DFT results

Task: estimate the r²SCAN+U result for rhombohedral Bi2CuFeO6 [R3].
Answer: G-modulus 57.3 GPa, Young modulus 148 GPa, lateral contraction ratio ν 0.30, density 8.70 g/cm³, bulk modulus (K) 117 GPa and universal elastic anisotropy (AU) 0.44